DFT results

1. amorphous In-Ga-Zn oxide (In:Ga:Zn = 10:1:1), metal with a share of the trapped electrons at an O vacancy (charge 0): HSE06 ΔSCF on r²SCAN geometries (remark: not checked against measurements; a learned potential made the glass; most sites may ionize in a larger cell; some sites include a lasting rearrangement of the glass) mean shift in In 3d core-electron binding energy (ΔCEBE) across 27 sites where the atom is indium, measured from that element's average in the defect-free film -0.39 eV, In 3d BE shift vs. the defect-free film's In mean (lowest of 27 In sites) -0.92 eV, highest indium 3d binding-energy shift among the 27 sites occupied by indium, with that element's mean in the defect-free film taken as zero 0.20 eV, 1σ spread of the In 3d core-level binding-energy shift over 27 sites where that atom is In 0.27 eV, In 3d XPS binding-energy shift from the element's average in the defect-free film (mean over the 3 sites 3-fold coordinated by O) -0.09 eV, In 3d XPS binding-energy shift from the element's average in the defect-free film (mean over the 15 sites 4-fold coordinated by O) -0.46 eV
2. a free-standing (101) film of 2 cation layers cut from tetragonal (P42/nmc) Hf0.5Zr0.5O2, indexed on a 3.6 × 3.6 × 5.2 Å cell, Hf and Zr in alternate planes, with 4 H2O taken up on each face per 45 Å² cell: LDA on r²SCAN+rVV10 geometries (remark: not checked against measurements; sensitive to the arrangement of H) size of the vacuum-level shift from one face to the other 0.02 eV
3. cristobalite-like germanium diselenide (I-42d, tetragonal), La incorporated on the Ge sublattice, under the most favourable growth conditions for the dopant, Δμ_La = -5.53 eV and Δμ_Ge = -0.32 eV relative to the elemental phases: r²SCAN+rVV10 with HSE06 band edges (remark: not converged with the cell's size; not checked against measurements) formation energy at the VBM for charge state +1 2.28 eV, formation energy at the VBM for charge state -1 3.62 eV, defect formation energy E^f for a mid-gap Fermi level 2.44 eV
4. Cr adatom on Ir(111): RPBE (remark: the same calculation in r2SCAN+rVV10 missed its lab check on metal adatoms) Ead, free-atom reference (negative for exothermic adsorption) -3.019 eV
5. rock-salt mercury telluride (Fm-3m, cubic), r²SCAN geometry: PBEsol + Boltzmann transport with a constant mean free path (remark: not checked against measurements; without dispersion, so weakly bound layers or chains may lie too far apart; the lattice has imaginary phonons at 295 K in one or more functionals) three-axis average of the transverse orbital MR at a field-mean free path product of 100 T nm 1.1 %, three-axis average of the transverse orbital MR at a field-mean free path product of 1000 T nm 44 %, longitudinal orbital MR (three-axis average, field × mean free path = 100 T nm) 0.37 %, longitudinal orbital MR (three-axis average, field × mean free path = 1000 T nm) 6.3 %
6. otherwise H-terminated Si(001)-(2×1), reaction GeH3* → GeH* + H2(g) (elimination from an adsorbed fragment; the group's H leaves with one of its own H atoms) at the two atoms of one dimer (Si-GeH3 and Si-H), 2.36 nm² slab cell: transition-state theory on ωB97M-V//r²SCAN+rVV10 (remark: not checked against measurements; a higher saddle may lie on the way; the surface rearranged as it relaxed) log10 of the rate constant in s⁻¹ at 400 °C -0.2, log10 of the rate constant in s⁻¹ at 600 °C 2.9, log10 of the rate constant in s⁻¹ at 800 °C 4.8, log10 of the rate constant in s⁻¹ at 1000 °C 6.1
7. loss of one H atom from adsorbed CHCHCHCHCHC to the Rh(111) surface, leaving CCHCHCHCHC* and H*: optB88-vdW//rev-vdW-DF2 (remark: the same calculation in rev-vdW-DF2 missed its lab check) intrinsic activation energy of the surface step, from the adsorbed reactant 0.40 eV
8. amorphous 1:4:1 indium-gallium-zinc oxide, Ga atom (neighbours O at 1.80, 1.87, 1.88 and 2.01 Å; nearest metal Ga at 3.13 Å; 3.59 Å from the defect) at an O vacancy (charge +1; the missing O was bonded to 3 Ga; nearest metals Ga at 1.8 Å, Ga at 2.0 Å, Ga at 2.2 Å, Zn at 2.9 Å and Ga at 2.9 Å): r²SCAN (remark: not checked against measurements; a learned potential made the glass; it may ionize in a larger cell; this method's Ga and In couplings were 30 to 70% too small in two measured radicals; the isotropic part lacks core polarization; this form is never the stable one in HSE06) A_iso(⁶⁹Ga) 122 MHz, smallest-magnitude principal value of the ⁶⁹Ga hyperfine tensor 120 MHz, principal value of A(⁶⁹Ga) with the second-largest magnitude 120 MHz, ⁶⁹Ga HFC tensor principal value of greatest magnitude 126 MHz
9. HfCl4 on the bare, symmetric-dimer (2×1)-reconstructed diamond(100) surface, adsorbed as the whole molecule, 0.99 per square nanometre: rev-vdW-DF2//r²SCAN+rVV10 (remark: the same calculation in r2SCAN+rVV10 missed its lab check) energy of adsorption, negative when adsorption is favorable -1.41 eV
10. bare Ru(0001), reaction Ta(NMe2)5 → Ta(NMe2)4* + NMe2* (Ta(NMe2)5 = pentakis(dimethylamido)tantalum) at a full inhibitor layer of bis(dimethylamino)dimethylsilane (bound by SiMe2(NMe2)2 → SiC6H17N2* + ½ H2; 1.9 per nm²), 1.57 nm² cell, gas at 10 Pa: transition-state theory on r²SCAN+rVV10 (remark: not checked against measurements; a product has no bond to the surface, and might desorb; an unconfirmed saddle; the inhibitors move aside, over an unknown barrier; the product can fall back, so it assumes a further step that takes 1 s; with estimated vibrations) common logarithm of the net per-site reaction rate in s⁻¹ at 150 °C, competition from other reactions ignored -27.9, common logarithm of the net per-site reaction rate in s⁻¹ at 250 °C, competition from other reactions ignored -26.0, common logarithm of the net per-site reaction rate in s⁻¹ at 350 °C, competition from other reactions ignored -24.9
11. α-cristobalite SiO2(101) surface with 4.9 NH2 groups per nm², Cl atom (in Cl3Hf; bonded to Hf; one of 3 alike) of the adsorbed product of the step N-H* + HfCl4 → N-HfCl3* + HCl, coverage 0.61 × 10¹⁴ cm⁻²: PBEsol ΔSCF on r²SCAN+rVV10 geometries (remark: its lab check passed, but had no case like this; one of several forms of this termination; the surface is metastable, as it has a lower form; the product may have lower forms) Cl 2p3/2 core-level binding energy (CLBE, from the surface's pre-adsorption vacuum level, aligned to one measured peak) 202.50 eV
12. InGaZnO4 (amorphous), Ga atom (bonded to 4 O and 1 H; to 5 O without the defect; 1.83 Å from the defect) at an O vacancy holding one H (charge +1; as H on metal; the missing O was bonded to 1 In, 1 Ga and 1 Zn; nearest metals Zn at 1.9 Å, Ga at 2.0 Å, In at 2.2 Å, Ga at 2.6 Å and Ga at 2.9 Å): HSE06 on r²SCAN geometries (remark: such values missed their lab check; a learned potential made the glass) quadrupole interaction constant C_Q of the ⁷¹Ga nucleus -13.0 MHz